At the HSE06-D3(BJ)//r2SCAN+rVV10 level, the reaction N-H* + AlMe3 → N-AlMe2* + CH4 (first ligand exchange) on β-Si3N4 (0001) surface with NH2 and NH densities of 6.0 and 6.0 nm⁻², respectively (cell cross-section 1.50 nm² parallel to the surface) (remark: r2SCAN+rVV10 missed its lab check on barriers) shows an activation energy from the adsorbed state of 1.22 eV, an apparent barrier referenced to separated reactants of -0.34 eV and an E_b,rev referenced to the adsorbed products of 1.21 eV.